Calculated properties

We ran r2SCAN meta-GGA on interstitial O at the asymmetric 70° grain boundary (10 -6 -4 1)/(8 -6 -2 -9) in hcp Ru (site ranked 3 of 137 from the most stable by a learned potential, 0.99 solute atoms per nm²) and found that its minimum O-Ru distance is 2.00 Å, its Bader charge q_B of the O impurity is -0.97 e and its Voronoi volume of the O solute is 11.5 Å³.